DFT results

Ti3Pt on O-terminated diamond(111); r2SCAN with HSE06 band edges (remark: this method failed its lab check); electron barrier 3.31 eV; hole barrier 1.99 eV
NiSi₂ (110) deposited on Ca₂Nb₂O₇ (110); r2SCAN+rVV10 with HSE06 band edges (remark: this method failed a lab check: a barrier's change between two metals on one substrate); electron barrier 0.74 eV; hole barrier 2.18 eV
ScPd on SiGe(110); r2SCAN with HSE06 band edges (remark: this method failed its lab check); electron barrier 0.57 eV; hole barrier 0.47 eV
ErGa3 on 6H-SiC(000-1); r2SCAN with HSE06 band edges (remark: this method failed its lab check; 4f levels left out); electron barrier 1.86 eV; hole barrier 1.05 eV